First-principles data

Q: What does r2SCAN meta-GGA give for the (301) face of B2CoMn2 (space group P4/mbm, no. 127)?
A: The work function is 4.68 eV.

Q: What does r2SCAN+rVV10 give for the (103) surface of ThOs2Ge2 (space group I4/mmm)?
A: The work function is 4.49 eV.

Task: estimate the r2SCAN meta-GGA result for the (201) face of B2FeNb2 (space group P4/mbm, no. 127).
Answer: work function 4.37 eV

Q: What does r2SCAN meta-GGA give for the (210) face of BNbOs (space group Pbam, no. 55)?
A: The work function is 4.39 eV.

Task: estimate the r2SCAN meta-GGA result for the (110) face of CuSc3 (space group Pnma, no. 62).
Answer: work function 3.54 eV

Task: estimate the r2SCAN meta-GGA result for the (01-15) face of HfN2Ti2 (space group R-3m, no. 166).
Answer: work function 3.26 eV

Q: What does r2SCAN meta-GGA give for the (150) face of CHfTi2 (space group Cmmm, no. 65)?
A: The work function is 3.85 eV.

Task: estimate the r2SCAN meta-GGA result for the (100) face of Ge2Sc2Zn (space group P4/mbm, no. 127).
Answer: work function 4.23 eV

Q: What does r2SCAN meta-GGA give for the (110) face of CNY4 (space group Imma, no. 74)?
A: The work function is 2.64 eV.

Q: What does r2SCAN meta-GGA give for the (110) face of Pt8Zr (space group I4/mmm, no. 139)?
A: The work function is 5.39 eV.

Q: What does r2SCAN meta-GGA give for the (011) face of CaIn4Ir (space group Pmma, no. 51)?
A: The work function is 3.17 eV.

Task: estimate the r2SCAN+rVV10 result for the (11-20) face of In5Rh2 (space group P63/mmc, no. 194).
Answer: work function 4.18 eV

Task: estimate the DFT (PBEsol) result for the (11-22) face of Be2Hf (space group P6/mmm, no. 191).
Answer: work function 3.99 eV

Task: estimate the r2SCAN meta-GGA result for the (121) face of Er4Ge4Na (space group Pnma, no. 62).
Answer: work function 2.40 eV

Q: What does r2SCAN meta-GGA give for the (110) face of InNi6Y12 (space group Im-3, no. 204)?
A: The work function is 3.49 eV.

Q: What does r2SCAN+rVV10 give for the (001) face of Ho3Se6Sr2 (space group C2/m, no. 12)?
A: The work function is 2.20 eV.